orthorhombic B4LaMn(021) slab (Cmmm) by r²SCAN → work function φ 3.40 eV
A15 SiW3(210) slab by r²SCAN → work function φ 4.60 eV
cubic AcPb3(110) slab (Pm-3m) by r²SCAN → work function φ 3.53 eV
tetragonal AuO2(221) slab (P42/mnm) by r²SCAN → work function φ 7.10 eV